DFT results

Compound & Symmetry & Theory & Bulk modulus [GPa] \\
\hline
hexagonal SnMgYb & P$\bar{6}$2m & r2SCAN & 49 \\